Within optB86b-vdW, Cd substituting for Al (11-fold site) in Ni6ZnAl8 (R-3) (1 in 16) (remark: doubtful: it includes the strain energy of another functional's geometry) is found to have a substitution energy E_sub of 1.43 eV.